Computed values

Within DFT-r2SCAN, a C$_{i}^{×}$ center in Al$_{2}$Ti$_{3}$ in R$\bar{3}$m, #166 (35-atom cell, Ti-rich) is found to have an energy of formation of -0.37 eV.